{"compound": "bare GaAs(110) surface with no adsorbates", "system": "band of the umbrella of CH3 bonded to Si (3 modes per cell) at the reacting site after the step SiMe3(NMe2) → SiMe3* + NMe2*, cell covering 1.4 square nanometres", "method": "GGA-PBEsol", "remark": "the product may have lower forms", "intensity-weighted band centre (harmonic) [cm-1]": 1182}
{"compound": "layered hexagonal (held flat) GaN with Zn on 16.7% of the cation sites and Hf on 16.7% of the cation sites", "system": "clamped to the wurtzite phase's (0001) plane at -2% biaxial strain, one quasi-random Ga32Zn8Hf8N48 cell", "method": "r2SCAN+rVV10", "effective coordination number of Ga": 3.1, "average bond distance of Ga to its bonded neighbors [Å]": 1.837, "effective coordination number of Zn": 3.0, "average bond distance of Zn to its bonded neighbors [Å]": 1.888, "effective coordination number of Hf": 4.1, "average bond distance of Hf to its bonded neighbors [Å]": 2.025}
{"compound": "amorphous In-Ga-O with In:Ga = 1:5", "system": "O atom (bonded to 3 Ga; 3.77 Å from the defect) at interstitial H (charge -1; as H on metal; nearest metals Ga at 1.5 Å, In at 2.5 Å, Ga at 2.8 Å, Ga at 2.9 Å and Ga at 3.2 Å)", "method": "HSE06 on r2SCAN geometries", "remark": "such values missed their lab check; a learned potential made the glass; usually not the lowest form at this charge", "C_Q(¹⁷O) [MHz]": 5.84}
{"compound": "clean Cu(100)", "system": "O atom (bonded to 4 Cu of the surface) of reacted N2O (split into N2 (on Cu) and O (on Cu)), at a coverage of 0.99/nm²", "method": "r2SCAN ΔSCF on r2SCAN+rVV10 geometries", "remark": "not checked against measurements; other products may be lower", "O 1s BE shift (after adding the work function of the surface without adsorbates, reference: O attached to N in N2O vapor) [eV]": -7.95, "O 1s BE shift, initial-state part (adsorbate-free surface WF added, reference: O bonded to N in gas-phase N2O) [eV]": -2.41, "electronic relaxation part of the work-function-corrected oxygen 1s XPS shift vs. O attached to N in N2O vapour (Φ of the adsorbate-free surface added) [eV]": -5.54}
{"compound": "fragmentation of adsorbed SiI2OH into SiI2 and OH adspecies on Si-terminated Mo5Si3(110)", "method": "harmonic transition-state theory on RPBE//rev-vdW-DF2", "200 °C forward rate constant, log10(k/s⁻¹)": 8.7, "300 °C forward rate constant, log10(k/s⁻¹)": 9.4, "400 °C forward rate constant, log10(k/s⁻¹)": 10.0, "300 °C reverse rate constant per site at unit coverages, log10(k/s⁻¹)": 8.3}
{"compound": "Si0.5Ge0.5(100)-(2×1), with one H on each dimer atom", "system": "etch step (*Si)2(*SiH)GeF + HF(g) → (*Si)2GeF2 + *SiH2 (HF breaking the Ge-Si dimer bond), at a site where one Ge atom starts bonded to F at 1.76, Si at 2.40, Si at 2.41, Si at 2.45 Å, 1.22 nm² cell", "method": "transition-state theory on ωB97M-V//r2SCAN+rVV10", "remark": "r2SCAN+rVV10 missed its lab check on barriers; one random arrangement of the alloy", "log10 k_ads→TS (s⁻¹) at 25 °C, adsorbed state as reactant": -16.7, "log10 k_ads→TS (s⁻¹) at 250 °C, adsorbed state as reactant": -4.1, "log10 k_ads→TS (s⁻¹) at 600 °C, adsorbed state as reactant": 2.7}
{"compound": "a single Sb adatom at an A step (with a square microfacet) of Ni(111)", "method": "transition-state theory on r2SCAN+rVV10 with RPBE's prefactor", "remark": "this method missed its lab check on barriers", "single-path hop rate of a step-attached adatom along the step foot at 25 °C [s⁻¹]": 1.1e+06, "single-path hop rate of a step-attached adatom along the step foot at 100 °C [s⁻¹]": 2.1e+07, "single-path hop rate of a step-attached adatom along the step foot at 250 °C [s⁻¹]": 6e+08, "single-path hop rate of a step-attached adatom along the step foot at 400 °C [s⁻¹]": 3.9e+09}
{"compound": "rhombohedral LaAlO3", "space_group": "R-3c", "system": "Br migration by the interstitial mechanism, path: the lowest for long-range travel, charge +1", "method": "GGA-PBEsol", "remark": "an unconfirmed saddle; not checked against measurements", "E_m [eV]": 1.33}
{"compound": "α-cristobalite SiO2(101) with 4.9 Cl per nm²", "system": "etch step (*O)2SiCl2 + HCl(g) + H2O(g) → (*O)SiCl3 + *OH + H2O(g) (HCl breaking the Si-O back bond, with H2O as the proton's relay; once the site has reacted with 1 HCl), 1.63 nm² cell", "method": "transition-state theory on r2SCAN+rVV10", "remark": "this method missed its lab check on barriers", "log10 of the elementary-step rate constant in s⁻¹ from the adsorbed state at T = 25 °C": -16.2, "log10 of the elementary-step rate constant in s⁻¹ from the adsorbed state at T = 250 °C": -5.2, "log10 of the elementary-step rate constant in s⁻¹ from the adsorbed state at T = 600 °C": 0.5}
{"compound": "monoclinic HfO2(001) after amination, with bridge-bonded NH2 at 3.8 nm⁻² and bridge-bonded OH at 3.8 nm⁻²", "system": "C atom (bonded to O and 2 C, and to N of the surface) of intact adsorbed hexafluoroacetylacetone (enol), at a coverage of 0.95/nm²", "method": "r2SCAN on r2SCAN+rVV10 geometries", "remark": "the surface is metastable, as it has a lower form; at best metastable, as a reacted form is lower; a bond of the surface opens", "ground-state q_Bader(C) [e]": 0.97, "Bader charge on C in the core-hole state, including the charge of the hole [e]": -0.16, "change in adsorbate Bader electron population from the ground state to the core-hole state (overestimates electron transfer)": 0.59}
{"compound": "first transition state (TS1) along the pathway by which HCl breaks the Al–N bond of AlCl2(H2O)-NHAl(OH)2(H2O) (a cluster representing AlN) in water", "system": "3 further explicit waters, etchant at 1 mol/L, its parts already together, a path on which the metal first binds the new group; at this point: Al-Cl forms", "method": "ωB97M-V/SMD//B3LYP-D4", "Wiberg bond index of the Al–N bond to the leaving group": 0.45, "IAO charge on the central Al atom [e]": 1.13, "q_IAO(leaving N) [e]": -1.05, "Wiberg bond order of the Al–Cl bond being formed": 0.36}
{"compound": "monoclinic ZrO2", "system": "Nb_Zr–Ga_Zr pair, charge -1, spin 1/2, about C1 symmetry, nucleus: Ga with 5 O at 1.93 to 2.09 Å, part of the defect, 3.15 Å from the atom with the most spin", "method": "DD-PBE0 on HSE06 geometries", "local spin population from Voronoi analysis [electrons]": 0.006}